Simulation summary

According to r2SCAN+rVV10, Na3BaSr2BiSb2 (Amm2) has an effective mass of holes in the a direction of 0.23 m_e, a hole effective mass along the b axis of 1.6 m_e and an effective mass of holes in the c direction of 1.9 m_e. At the r2SCAN level, the zirconium gold carbide Zr3AuC (Cmcm, orthorhombic) shows a computed band gap Eg of 0.00 eV. According to r2SCAN, HfRuIrZn intermetallic (F-43m, cubic) has an intraband plasma frequency of 5.02 eV, a √⟨v_F²⟩ of 4.64 ×10⁵ m/s and a ρλ of 9.75 ×10⁻¹⁶ Ω m². At the r2SCAN+rVV10 level, C11H17Br2InN4OS (P-1, triclinic) shows a volume per atom of 10.8 Å^3/atom.